Simulation summary

When ZrWN$_{2}$ [R$\bar{3}$m] is calculated with PBE+rVV10L, the density of states within about 0.2 eV of the Fermi energy is 0.469 states/eV per atom and the Fermi-surface average of v$_{F}$ is 6.038 10⁵ m/s. When AuAl [R-3m] is calculated with DFT (PBE), the density of states within about 0.2 eV of the Fermi energy is 0.358 states/eV per atom, the Fermi-surface average of v$_{F}$ is 11.16 10⁵ m/s and the energy difference ΔE with respect to the P21/m phase is 104.5 meV per atom. When simple cubic Bi is calculated with r2SCAN+D3(BJ), the density of states within about 0.2 eV of the Fermi energy is 0.523 states/eV per atom and the Fermi-surface average of v$_{F}$ is 17.89 10⁵ m/s. We ran DFT-LDA on Mn$_{2}$Co$_{4}$GaPb [R$\bar{3}$m] and found that its density of states within about 0.2 eV of the Fermi energy is 0.521 states/eV per atom, its spin polarisation in the vicinity of the Fermi level is 47.49 % and its largest local spin magnetic moment μ$_{spin}$ is 3.198 Bohr magnetons. When a two-dimensional crystal of VWS2Se2 (uniaxial ΔL/L_0 = +4% along the in-plane direction orthogonal to a shortest lattice vector) is calculated with r2SCAN+SOC, the density of states within about 0.2 eV of the Fermi energy is 0.491 states/eV per atom. We ran DFT (r2SCAN) on Sr$_{2}$Pt$_{2}$Cd [Immm] and found that its density of states within about 0.2 eV of the Fermi energy is 0.420 states/eV per atom. We ran revPBE on Laves phase RbBi$_{2}$ (remark: doubtful) and found that its density of states within about 0.2 eV of the Fermi energy is 0.655 states/eV per atom. We ran DFT-LDA on a free-standing 2D crystal of VWSe$_{4}$ (+2% biaxial strain in its plane) and found that its density of states within about 0.2 eV of the Fermi energy is 0.640 states/eV per atom and its largest local spin magnetic moment μ$_{spin}$ is 0.000 Bohr magnetons. When AgS$_{3}$ [Im$\bar{3}$m] is calculated with SCAN (remark: doubtful), the density of states within about 0.2 eV of the Fermi energy is 0.440 states/eV per atom and the Fermi-surface average of v$_{F}$ is 6.855 10⁵ m/s. When MnZnTe$_{2}$ [R$\bar{3}$m] (+0.8% uniaxial strain along [0001]) is calculated with DFT (PBE), the density of states within about 0.2 eV of the Fermi energy is 0.494 states/eV per atom, the Fermi-surface average of v$_{F}$ is 4.990 10⁵ m/s, the spin polarisation in the vicinity of the Fermi level is 0.26 % and the largest local spin magnetic moment μ$_{spin}$ is 3.674 Bohr magnetons. We ran DFT (r2SCAN) on RhIrO$_{4}$ [Cmmm] (at 12 GPa) and found that its density of states within about 0.2 eV of the Fermi energy is 0.474 states/eV per atom. We ran DFT (r2SCAN) on TiNbS$_{4}$ [R$\bar{3}$m] and found that its density of states within about 0.2 eV of the Fermi energy is 0.549 states/eV per atom. When TiNbCo4Al2 [P4/mmm] is calculated with AM05, the density of states within about 0.2 eV of the Fermi energy is 0.616 states/eV per atom, the spin polarisation in the vicinity of the Fermi level is 44.27 % and the largest local spin magnetic moment μ$_{spin}$ is 0.747 Bohr magnetons. We ran AM05 on NbN [P63mc] and found that its density of states within about 0.2 eV of the Fermi energy is 0.290 states/eV per atom, its Fermi-surface average of v$_{F}$ is 3.264 10⁵ m/s and its ΔE relative to the B1 phase is 296.9 meV per atom. When Mg$_{2}$PtSi [P6$_{3}$/mmc] is calculated with DFT (PBEsol), the density of states within about 0.2 eV of the Fermi energy is 0.239 states/eV per atom. We ran DFT-LDA on TaVN$_{2}$ [P$\bar{6}$m2] (+2% biaxial strain in the (0001) plane) and found that its density of states within about 0.2 eV of the Fermi energy is 0.149 states/eV per atom. We ran DFT-LDA on L12 TiPt$_{3}$ [Pm$\bar{3}$m] (+1% biaxial strain in the (110) plane) (remark: doubtful: the k-mesh, or the interpolation on it, may be too coarse) and found that its density of states within about 0.2 eV of the Fermi energy is 0.368 states/eV per atom. When TaNb$_{3}$As$_{2}$Sb$_{2}$ [Cm] is calculated with DFT (PBE), the density of states within about 0.2 eV of the Fermi energy is 0.252 states/eV per atom. We ran DFT (PBE) on ZrHf$_{4}$N$_{5}$ [I4/mmm] and found that its density of states within about 0.2 eV of the Fermi energy is 0.317 states/eV per atom. When MoReS$_{3}$Se [P3m1] (-1.5% biaxial strain in the (0001) plane) is calculated with r2SCAN+rVV10, the density of states within about 0.2 eV of the Fermi energy is 0.334 states/eV per atom. We ran PBE+D3 on Pb$_{2}$Si$_{2}$CGe$_{3}$ [Pm] and found that its density of states within about 0.2 eV of the Fermi energy is 0.139 states/eV per atom. When CoCu$_{2}$Ni [Cmmm] (on the lattice of CoPt2Ni) is calculated with DFT (PBEsol), the density of states within about 0.2 eV of the Fermi energy is 1.578 states/eV per atom, the Fermi-surface average of v$_{F}$ is 1.901 10⁵ m/s, the spin polarisation in the vicinity of the Fermi level is -77.23 % and the largest local spin magnetic moment μ$_{spin}$ is 1.790 Bohr magnetons. When GeScInSe4 [I-4m2] ((001) plane strained biaxially by +3%, remaining dimensions unchanged) is calculated with DFT-LDA (remark: doubtful), the density of states within about 0.2 eV of the Fermi energy is 0.247 states/eV per atom. We ran DFT (PBE) on ZrTiTa$_{2}$Si$_{2}$ [Amm2] and found that its density of states within about 0.2 eV of the Fermi energy is 0.864 states/eV per atom.